First-principles data

Within DFT-PBEsol, Ir3Rh3Co10 (C2, #5) is found to have a formation energy of 0.1 eV per atom.

MgCu2In (P63/mmc, #194) was studied in DFT-PBEsol, where its formation energy equals -0.1 eV per atom.

Within DFT-r2SCAN, In4AlGaP4Sb2 (Cm) is found to have a formation energy of -0.4 eV per atom.

TiWNi2Si2 (P21/m, #11) was studied in DFT-r2SCAN, where its formation energy equals -0.6 eV per atom.

SrLa5Au6 (Cmmm, #65) was studied in r2SCAN+SOC (remark: doubtful: it includes the strain energy of another functional's geometry), where its formation energy equals -0.9 eV per atom.

Within DFT-HSE06, Ni3Cu2Al (P-3m1) (remark: doubtful: it includes the strain energy of another functional's geometry) is found to have a formation energy of -0.2 eV per atom.

Within DFT-PBEsol, BaEuH2Cl2 (Imma, #74) is found to have a formation energy of -1.6 eV per atom.

Within DFT-PBEsol, YCo9Si2 (I41/amd, #141) is found to have a formation energy of -0.4 eV per atom.

Cu3AgZn2Si2S8 (C2) was studied in DFT-PBEsol, where its formation energy equals -0.6 eV per atom.

Within DFT-HSE06, Mg2TeS5 (C2/c, #15) (remark: doubtful: it includes the strain energy of another functional's geometry) is found to have a formation energy of -0.6 eV per atom.

Within DFT-HSE06, Sn3SiO8 (P3, #143) is found to have a formation energy of -1.7 eV per atom.

HfGeO4 (hafnium germanate) (P4/nbm, #125) was studied in DFT-PBEsol, where its formation energy equals -2.7 eV per atom.

Within PET-MAD-S 1.6 (machine-learned potential), Hf5C4N (C2/m, #12) is found to have a formation energy of -1.3 eV per atom.

Within PET-MAD-S 1.6 (machine-learned potential), Li3AcBi2 (P-3m1) is found to have a formation energy of -0.8 eV per atom.

tetragonal SnTiO3 was studied in r2SCAN+rVV10, where its formation energy equals -2.5 eV per atom.

HgZn4Te5 (I-4m2) was studied in DFT-HSE06, where its formation energy equals -0.5 eV per atom.

Cs2RbAsF6 (Fm-3m, #225) was studied in DFT-HSE06, where its formation energy equals -2.5 eV per atom.

Within rev-vdW-DF2, Y2OI2 (C2/m, #12) is found to have a formation energy of -2.2 eV per atom.

orthorhombic dichromium boride was studied in DFT-r2SCAN, where its formation energy equals -0.2 eV per atom.

Within DFT-HSE06, Fe5Ge (P-3m1, #164) (remark: doubtful: it includes the strain energy of another functional's geometry) is found to have a formation energy of 0.0 eV per atom.

PtCu6 (R-3m, #166) was studied in r2SCAN+D3(BJ), where its formation energy equals 0.0 eV per atom.

In the lab, KNO2 (orthorhombic) shows a formation enthalpy of -369.82 kJ/mol (298.15 K). Within DFT (LDA), KNO2 (potassium nitrite) (P21/c, #14) (remark: doubtful: it includes the strain energy of another functional's geometry) is found to have a formation energy of -1.2 eV per atom.

Sr3Pd6Sn3AsP2 (Fmm2, #42) was studied in DFT-PBEsol, where its formation energy equals -0.8 eV per atom.

Within BEEF-vdW, PbGe4O9 (lead tetragermanate) (P-6c2, #188) (remark: doubtful: it includes the strain energy of another functional's geometry) is found to have a formation energy of -1.6 eV per atom.

Within PET-OMat-S+D3(BJ) (machine-learned potential), In3Al2P2As3 (Imm2) is found to have a formation energy of -0.3 eV per atom.

Zr8Sn3SiGe4 (Cm, #8) was studied in PET-OMat-S (machine-learned potential), where its formation energy equals -0.7 eV per atom.

PbCu2O2 (I41/amd, #141) was studied in DFT-PBEsol, where its formation energy equals -0.6 eV per atom.

Sb4As2SeS2 (C2/m, #12) was studied in DFT-r2SCAN (remark: doubtful: it relaxed to a cell whose proportions differ from the given one's by over 8%), where its formation energy equals -0.1 eV per atom.

Within DFT-PBEsol, MgIrP (Pnma, #62) is found to have a formation energy of -0.6 eV per atom.

Within DFT-r2SCAN, NiAu5In4 (C2/m, #12) is found to have a formation energy of -0.2 eV per atom.

Within DFT-PBEsol, Fe2Co4Si3Ge (Pmm2, #25) is found to have a formation energy of -0.4 eV per atom.

Sc3Ti3Zn7 (R3m, #160) was studied in DFT-HSE06 (remark: doubtful: it includes the strain energy of another functional's geometry), where its formation energy equals -0.2 eV per atom.